Calculations on MoCl5 adsorbed on β-Si3N4(0001) with 6.0 Cl and 6.0 NH per nm² (1.50 nm² cell) with r²SCAN+rVV10 yield a closest Cl···Cl contact between the adsorbed molecule and the surface of 3.55 Å and a net QTAIM (Bader) charge of the adsorbed species of 0.00 e.